First-principles data

Formula, Symmetry, Method, Mass per unit volume [g/cm³], Formation energy ΔEcp relative to the most competing phases [meV atom⁻¹], Energy of cohesion [eV/atom]
monoclinic Ba2LaNbO6, P21/c, r2SCAN, 6.18, -16, 6.44